DFT results

When AgZn3 in Pmm2 is calculated with DFT-r2SCAN, the average QTAIM atomic volume of Ag is 17.5 Å^3 and the average QTAIM atomic volume of Zn is 14.0 Å^3. We ran DFT-r2SCAN on Sc3CuZn2 in P4/mmm and found that its average QTAIM atomic volume of Sc is 12.0 Å^3, its average QTAIM atomic volume of Cu is 23.3 Å^3 and its average QTAIM atomic volume of Zn is 24.2 Å^3. We ran r2SCAN+U on SrYCoO4 in Aem2 and found that its average QTAIM atomic volume of Sr is 15.0 Å^3, its average QTAIM atomic volume of Y is 12.7 Å^3, its average QTAIM atomic volume of Co is 7.0 Å^3 and its average QTAIM atomic volume of O is 12.2 Å^3. When monoclinic ordered MgTa0.5Nb1.5N3 in C2/m is calculated with DFT-r2SCAN, the average QTAIM atomic volume of Mg is 4.4 Å^3, the average QTAIM atomic volume of Ta is 10.1 Å^3, the average QTAIM atomic volume of Nb is 11.1 Å^3 and the average QTAIM atomic volume of N is 12.1 Å^3. When orthorhombic NiIrGe2 in Pmn21 is calculated with DFT-r2SCAN, the average QTAIM atomic volume of Ni is 11.9 Å^3, the average QTAIM atomic volume of Ir is 18.9 Å^3 and the average QTAIM atomic volume of Ge is 13.8 Å^3. We ran DFT-r2SCAN on monoclinic Rb2Th(AsO4)2 in P21/c and found that its average QTAIM atomic volume of Rb is 24.3 Å^3, its average QTAIM atomic volume of Th is 17.5 Å^3, its average QTAIM atomic volume of As is 7.8 Å^3 and its average QTAIM atomic volume of O is 15.9 Å^3. We ran r2SCAN+rVV10 on CrMoS4 in P-6m2 and found that its average QTAIM atomic volume of Cr is 8.9 Å^3, its average QTAIM atomic volume of Mo is 12.3 Å^3 and its average QTAIM atomic volume of S is 21.2 Å^3. We ran r2SCAN+rVV10 on monoclinic C3H9Al3NO14P3 in Cc and found that its average QTAIM atomic volume of N is 11.6 Å^3, its average QTAIM atomic volume of H is 5.3 Å^3, its average QTAIM atomic volume of Al is 3.4 Å^3, its average QTAIM atomic volume of C is 8.4 Å^3, its average QTAIM atomic volume of P is 2.6 Å^3 and its average QTAIM atomic volume of O is 16.8 Å^3. When monoclinic La2YZrAs4 in P2/m is calculated with r2SCAN+rVV10, the average QTAIM atomic volume of La is 22.3 Å^3, the average QTAIM atomic volume of Y is 15.5 Å^3, the average QTAIM atomic volume of Zr is 15.5 Å^3 and the average QTAIM atomic volume of As is 31.8 Å^3. We ran DFT-r2SCAN on cubic Ca2MgIn in Fm-3m and found that its average QTAIM atomic volume of Ca is 16.5 Å^3, its average QTAIM atomic volume of Mg is 30.9 Å^3 and its average QTAIM atomic volume of In is 52.0 Å^3. We ran DFT-r2SCAN on TiCu3Ga in Cmcm and found that its average QTAIM atomic volume of Ti is 10.1 Å^3, its average QTAIM atomic volume of Cu is 13.4 Å^3 and its average QTAIM atomic volume of Ga is 14.4 Å^3. When rhombohedral CeEu3O6 in R-3 is calculated with DFT-r2SCAN, the average QTAIM atomic volume of Ce is 16.0 Å^3, the average QTAIM atomic volume of Eu is 17.2 Å^3 and the average QTAIM atomic volume of O is 16.4 Å^3. When cubic La3Co4Al4 in I-43m is calculated with DFT-r2SCAN, the average QTAIM atomic volume of La is 23.2 Å^3, the average QTAIM atomic volume of Co is 20.8 Å^3 and the average QTAIM atomic volume of Al is 14.9 Å^3. We ran DFT-r2SCAN on tetragonal SrCaSi in P4/nmm and found that its average QTAIM atomic volume of Sr is 24.3 Å^3, its average QTAIM atomic volume of Ca is 15.8 Å^3 and its average QTAIM atomic volume of Si is 53.9 Å^3. We ran DFT-r2SCAN on rhombohedral ordered Hf0.75Zr0.25Co in R-3m and found that its average QTAIM atomic volume of Hf is 14.2 Å^3, its average QTAIM atomic volume of Zr is 14.0 Å^3 and its average QTAIM atomic volume of Co is 17.9 Å^3. We ran r2SCAN+rVV10 on monoclinic ThIBr3 in C2/m and found that its average QTAIM atomic volume of Th is 21.4 Å^3, its average QTAIM atomic volume of I is 47.8 Å^3 and its average QTAIM atomic volume of Br is 39.2 Å^3.